- gas-phase dissociation SiEt2Cl⁻ → SiEt2 + Cl⁻: ωB97M-V//ωB97X-D3(BJ) (remark: not checked against measurements) D(0 K) 1.82 eV